Computed values

XeF2 adsorbed on β-Si3N4(0001) with 6.0 NH2 and 6.0 NH per nm², coverage 0.67 per nm², reacted: split into Xe (unbound), F (unbound) and F (on Si), 2 Xe-F bonds opened | r2SCAN+rVV10 | shortest bond from adsorbate F to surface Si 1.64 Å | shortest hydrogen bond (N-H···F, from the surface's H to the acceptor) 1.69 Å
atomic F adsorbed on Si(110), with one H on each top Si atom, coverage 0.80 per nm² | r2SCAN+rVV10 (remark: a bond of the surface opens) | shortest bond from adsorbate F to surface Si 1.61 Å
atomic F adsorbed on bare CoSi2(111), ending in a Si-Co-Si trilayer, adsorbate density 0.91 nm^-2 | r2SCAN+rVV10 | shortest bond from adsorbate F to surface Si 1.61 Å
F2 adsorbed on bare Si0.5Ge0.5(100), with buckled dimers (p(2×2)), coverage 0.82 per nm², reacted: split into 2 × F (on Si), 1 F-F bond opened | r2SCAN+rVV10 (remark: one random arrangement of the alloy) | shortest bond from adsorbate F to surface Si 1.61 Å
atomic F adsorbed on Si-terminated tetragonal MoSi2(112) precovered with 9.7 F per nm², 1.24 nm² cell | rev-vdW-DF2 (remark: the surface itself rearranges; may include a further rebuilding of the surface) | shortest bond from adsorbate F to surface Si 1.61 Å
ClF3 adsorbed on bare NiSi(010), in the setting Pnma, whose b is the shortest axis, coverage 0.89 per nm², reacted: split into Cl (on Si) and 3 × F (on Si), 3 Cl-F bonds opened | vdW-DF2 (remark: the thin slab distorts; the surface is metastable, as it has a lower form) | shortest bond from adsorbate F to surface Si 1.63 Å